Simulation summary

Al substituting for W at the coincidence interface of tetragonal WSi2(110) with N-terminated TiN(111), one solute per 0.71 nm² of interface, lattice-matched at 4:9 surface cells with a 0.2° twist, mismatch strain of 1.2% and 0.4% taken up by TiN by RPBE (remark: not checked against measurements; an idealized interface, with no sites tried inside the TiN; the solute relaxes over 1 Å off that site) → impurity segregation energy at the most favourable site with respect to a substitutional lattice site in bulk WSi2 (negative = exothermic) -3.98 eV
Ni replacing W at the (114)[1-10] STGB in C11b WSi2, W substitutional site, 0.2 Å off the boundary plane, 1 solute/0.82 nm² by r²SCAN (remark: not checked against measurements) → solute segregation energy, referenced to a substitutional site in bulk WSi2 (negative values favour segregation) -1.20 eV